{"compound": "low-cristobalite SiO2(101) (single-silanol coverage: 4.9 nm⁻²)", "system": "band of the antisymmetric deformation of CH3 bonded to Si (6 modes per cell) at the reacting site before the step O-SiMe3* + Si2Cl6 → O-Si(SiCl3)Cl2* + SiMe3Cl (earlier: SiMe3(NMe2) binds at O-H and loses NMe2 as HNMe2; SiCl3 = trichlorosilyl), 1.6 nm² cell", "method": "r2SCAN+rVV10", "remark": "such values missed their lab check in r2SCAN+rVV10", "harmonic frequency ω of the band's lowest-frequency mode [1/cm]": 1434, "harmonic frequency ω of the band's highest-frequency mode [1/cm]": 1465, "harmonic wavenumber for polarization perpendicular to the surface [1/cm]": 1460, "harmonic wavenumber ν̃ probed by an in-plane electric field [1/cm]": 1448}
{"compound": "Si(100)-(2×1)-H phase with all dimers doubly occupied as H–Si–Si–H", "system": "band of the C-N stretch of N bonded to C and Mo (mixed with the Mo-N stretch of N bonded to C and Mo; the 3rd highest in wavenumber of 3 such; 2 modes per cell) at the reacting site after the step Si-H* + Mo(NtBu)2(NMe2)2 → Si-Mo(NtBu)2(NMe2)* + HNMe2, 1.2 nm² cell", "method": "r2SCAN+rVV10", "remark": "the product may have lower forms", "harmonic frequency ω of the band's lowest-frequency mode [1/cm]": 592, "harmonic frequency ω of the band's highest-frequency mode [1/cm]": 621}